Simulation summary

Ti3NbIr2 (P4mm, No. 99) was studied in r²SCAN, where its total magnetic moment per atom equals 0.0 μB per atom.
Cu2ZnSnTe2Se2 (C2, No. 5) was studied in r²SCAN, where its formation energy per atom equals -0.4 eV atom⁻¹.
Within r2SCANh, AgPbSbTe3 (P3m1, No. 156) is found to have a theoretical E_g of 0.7 eV.
Tl2Cu2SnTe4 (Fmm2, No. 42) was studied in r²SCAN, where its formation energy per atom equals -0.2 eV atom⁻¹.
A neutral selenium monovacancy (VSe) in Ag2MgGeSe4 (I-4, No. 82) (selenium-rich environment) was studied in r2SCAN+rVV10, where its formation enthalpy equals 2.1 eV.
Hg8Cd15TcSe16S8 (P1, No. 1) was studied in r2SCAN+rVV10, where its cell volume per atom equals 27 Å^3/atom.
Within r²SCAN, Ta2CrRu (Fm-3m, No. 225) is found to have a total magnetic moment per atom of 0.0 μB per atom.
The (11-1) facet of Ag2Ga2TeSe3 (C2, No. 5) was studied in HSE06, as a correction to r2SCAN+rVV10, where its HSE06 ionisation potential (IP) for the lowest-energy facet equals 5.79 eV and its HSE06 electron affinity equals 4.34 eV.
chalcopyrite LiInSe2 (I-42d) was studied in HSE06+D3, where its theoretical lowest direct bandgap equals 2.72 eV, its theoretical energy gap including spin-orbit interaction equals 2.59 eV, its calculated density equals 4.70 g/cm³ and its energy relative to competing phases equals -46 meV atom⁻¹. As measured, LiInSe2 (Pna21) has a band gap of 2.86 eV and a band gap of 2.83 eV (298 K). As measured, LiInSe2 (orthorhombic, Pna21) has a density of 4.47 g/cm³.
CuGa3As2Te2 (P-4m2, No. 115) was studied in r2SCAN+rVV10, where its elongation of the Wulff shape equals 1, its Wulff shape flatness equals 1.36, its Wulff area fraction of the main facet family equals 56 %, its weighted surface energy of the Wulff shape equals 0.67 J/m^2, its E_f of a 5 nm nanoparticle equals -0.231 eV atom⁻¹ and its Wulff shape sphericity Ψ equals 0.928.
Within HSE06+D3, Ta3SeI7 (P63mc) is found to have a cell volume per atom of 29 Å^3/atom.
Within r2SCAN+rVV10, averaged at 300 K, alpha-HfW2O8 is found to have an avg. m_h* of 6.95 mₑ.